Computed values

At the PET-MAD-S 1.6 (machine-learned potential) level, monoclinic RhSnY2 (P21/m) shows a bulk elastic modulus of 72 GPa.

According to DFT-r2SCAN, the (11-20) surface of BaNiF6 (R-3m) (3.7 Å film) has an ionization potential of 8.70 eV.

According to DFT-HSE06, the (11-20) surface of PdNiIn2Bi (P3m1) (6.7 Å film) has an electronic DOS in a window of about ±0.2 eV centered on the Fermi energy of 0.393 states/eV per atom.

According to DFT-r2SCAN, a neutral Rh vacancy in tetragonal Nb5RhTa2 (I4/mmm) (32-atom supercell, elemental reference states) has an energy of formation of 4.31 eV.

At the vdW-DF-cx level, monoclinic AgPt4 (001) (C2/m) (thickness t = 12.0 Å) (remark: doubtful: it includes the strain energy of another functional's geometry) shows an E_surf of 2.62 J/m^2.

At the PET-OMat-S (machine-learned potential) level, rhombohedral CoCu2In6Ni6 (R-3) shows a volume of 16.2 A^3/atom.

According to PET-OMat-S (machine-learned potential), monoclinic Ga6PSb5 (C2) has a bulk elastic modulus of 48 GPa.

At the HSE06+D3(BJ) level, a Pb atom occupying an In lattice site (site 2 of 5) in trigonal GaIn5Se6 (P3m1) (on 1 of 20 sublattice sites) (remark: doubtful) shows a total spin moment m_s of the cell of 0.500 Bohr magnetons and a maximum local spin moment of 0.092 Bohr magnetons.

According to DFT-HSE06, a neutral Sb vacancy (next to 2 Al and 2 Ga) in Ga4Al3Sb7 (R3) (28-atom cell) has a computed largest energy gap near the Fermi level of 0.457 eV and a computed E_LUMO − E_HOMO of 0.000 eV.

According to HISS, a neutral La vacancy in a sheet of LaTe2S (32-atom cell) (remark: doubtful) has a vacuum work function of 5.56 eV.

According to DFT-r2SCAN, a P atom occupying an O lattice site in cubic molybdenum dioxide (Fm-3m) (on 1 of 32 sublattice sites) has a substitution energy of 7.15 eV.

According to DFT-r2SCAN, rhombohedral Ge4SSe4Sn (R3m) has a volume of 24.2 A^3/atom.